Calculated properties

formula	case	method	remark	result
bare (-111) surface of monoclinic HfO2	Cl atom (bonded to Hf of the surface) of reacted NbCl5 (split into Cl4Nb (on Hf and O) and Cl (on Hf)), at a coverage of 0.76/nm²	r2SCAN ΔSCF on r2SCAN+rVV10 geometries	its lab check passed, but had no case like this; other products may be lower	Cl 2p3/2 core ionization energy (relative to the vacuum level of the surface with no adsorbate, calibrated using one experimental peak) 202.64 eV
bare Ge(100), with buckled dimers (p(2×2))	Cl atom (bonded to Ge of the surface) of the adsorbed product of the step SiCl3* → SiCl2* + Cl* (earlier: Si2Cl6 dissociates at its bond to SiCl3; SiCl3 = trichlorosilyl), coverage 0.78 per nm²	HSE06 ΔSCF on r2SCAN+rVV10 geometries	its lab check passed, but had no case like this; the product may have lower forms	Cl 2p3/2 core ionization energy (relative to the vacuum level of the surface with no adsorbate, calibrated using one experimental peak) 203.01 eV
clean anatase TiO2(101)	Cl atom (bonded to Zr, and to Ti of the surface; one of 3 alike) of intact adsorbed ZrCl4, at a coverage of 0.86/nm²	HSE06 ΔSCF on r2SCAN+rVV10 geometries	its lab check passed, but had no case like this	Cl 2p3/2 core ionization energy (relative to the vacuum level of the surface with no adsorbate, calibrated using one experimental peak) 203.86 eV
bare (10-10) β-Si3N4	Cl atom (bonded to Si, and to Si of the surface) of intact adsorbed SiH2Cl2, at a coverage of 0.76/nm²	r2SCAN ΔSCF on r2SCAN+rVV10 geometries	its lab check passed, but had no case like this; at best metastable, as a reacted form is lower	Cl 2p3/2 core ionization energy (relative to the vacuum level of the surface with no adsorbate, calibrated using one experimental peak) 206.81 eV
bare Cu2O(111) surface	Cl atom (bonded to Cu of the surface) of reacted SiMe3Cl (split into C3H9Si (on Cu and O) and Cl (on Cu)), at a coverage of 0.81/nm²	r2SCAN ΔSCF on r2SCAN+rVV10 geometries	its lab check passed, but had no case like this; another termination may be more stable; the surface is metastable, as it has a lower form; includes a rearrangement of the slab; other products may be lower	Cl 2p3/2 core ionization energy (relative to the vacuum level of the surface with no adsorbate, calibrated using one experimental peak) 203.12 eV
pristine (1-102) facet of α-phase Al2O3	Cl atom (bonded to Hf, and to Al of the surface; one of 3 alike) of intact adsorbed HfCl4, at a coverage of 0.82/nm²	HSE06 ΔSCF on r2SCAN+rVV10 geometries	its lab check passed, but had no case like this	Cl 2p3/2 core ionization energy (relative to the vacuum level of the surface with no adsorbate, calibrated using one experimental peak) 204.35 eV
bare GaN(10-10)	Cl atom (bonded to Cl) of intact adsorbed Cl2, coverage 1.01 per nm²	PBEsol ΔSCF on r2SCAN+rVV10 geometries	its lab check passed, but had no case like this; at best metastable, as a reacted form is lower; less sure, as electrons probably drifted into a level that the hole pulls down	Cl 2p3/2 core ionization energy (relative to the vacuum level of the surface with no adsorbate, calibrated using one experimental peak) 202.56 eV
α-cristobalite SiO2(101) with 4.9 OCH3 per nm²	Cl atom (in BCl2; bonded to B; one of 2 alike) of reacted BCl3 (split into BCl2 (on O) and CH3Cl (with CH3 from the slab, with no bond to the surface)), coverage 0.61 per nm²	HSE06 ΔSCF on r2SCAN+rVV10 geometries	its lab check passed, but had no case like this; other products may be lower	Cl 2p3/2 core ionization energy (relative to the vacuum level of the surface with no adsorbate, calibrated using one experimental peak) 204.80 eV
Ir(111), with a quarter layer of O in fcc hollows (2×2)	Cl atom (bonded to Si, and to Ir of the surface) of intact adsorbed SiH3Cl, coverage 0.98 per nm²	r2SCAN ΔSCF on r2SCAN+rVV10 geometries	its lab check passed, but had no case like this; at best metastable, as a reacted form is lower	Cl 2p3/2 core-level binding energy relative to E_F (calibrated against one experimental peak) 199.62 eV